DFT results

## GeHf3O8 (P-4m2), neutral Ge-on-Hf antisite (site 1 of 2), 24-atom cell, from the pure elements
MACE-MPA-0 (machine-learned potential) results
defect formation energy: 5.3 eV

## trigonal Cd2Hg2SeTe3 (11-20) surface (#156), film thickness 9.1 Å
AM05 results
ionization energy: 5.3 eV